DFT results

| crystal | symmetry | case | method | result |
|---|---|---|---|---|
| perovskite AlNSc3 | - | - | WC | theoretical band gap 0.00 eV |
| AgHgO | F-43m, no. 216 | - | GGA-PBEsol | energy of formation 0.03 eV/atom |
| Mn3Se2 | P4mm, no. 99 | +2.25% shear strain between [100] and [001] | GGA-PBE | density of states within about 0.2 eV of the Fermi level 0.717 states/eV per atom; spin polarisation near the Fermi level -29.04 %; largest spin moment on one atom 2.417 μB |
| Y2TaNbO8 | P2 | at 12 GPa | r²SCAN | longest distance from Nb to its first shell of neighbours 1.945 Å; change in volume -6.429 % |